Calculated properties

Rb3CuF7 (space group No. 127)
functional: DFT-r2SCAN
transport spin polarization P_t: -92 %